Simulation summary

With DFT-HSE06, we obtain for Pd6Cu2B [Fm-3m, #225] a computed band gap of 0.00 eV.

Calculations on C5FeTe5 [C2/c, #15] (using the C5FeSe5 cell parameters) with DFT-HSE06 yield a computed band gap of 0.00 eV.